Simulation summary

Ni8GeSi7 (P-1), neutral Ni vacancy, site 2i at 0.03 0.33 0.37, Ni-rich
functional: r²SCAN
unrelaxed formation energy: 2.01 eV
change of net moment: 0.0 μB

triclinic La2W2O9, point defect V_La[0], 2i, frac. coords. 0.34 0.85 0.74, μ_La at the La-rich limit
functional: r²SCAN
unrelaxed formation energy: 16.57 eV
change of net moment: 1 μB

Cu2CdO4 (copper cadmium oxide) (I4_1/a), point defect V_Cu[0], Cu-rich regime
functional: r²SCAN
unrelaxed formation energy: 5.84 eV
change of net moment: 1 μB

CrB-type NbB (Cmcm), neutral Nb vacancy, Nb-rich
functional: r²SCAN
unrelaxed formation energy: 5.16 eV
change of net moment: 0.0 μB